MoO$_{2}$Br$_{2}$(ads) → MoOBr$_{2}$(ads) + O(ads) on Mo(110) at a H precoverage of 5.3 nm⁻², in-plane cell area 1.12 nm² | r2SCAN+rVV10//rev-vdW-DF2 (remark: the same calculation in rev-vdW-DF2 missed its lab check on clean surfaces' barriers; it may split as it lands; the barrier may be too high, as the path starts above the reactants' lowest state) | activation barrier relative to the adsorbed reactant 0.71 eV